Simulation summary

Within hybrid DFT (HSE06), IrSbTe [P213, #198] ((111) in-plane biaxial strain of -1%) is found to have a computed energy band gap of 1.2 eV.
Within DFT (r2SCAN), ordered In0.5Ga0.5As0.5Sb0.5 [P4/mmm, #123] (at 0.5 gigapascals) is found to have an average DOS within approximately ±0.2 eV of the Fermi level of 0.539 states/eV per atom and an average band velocity magnitude at EF of 8.240 10⁵ m/s.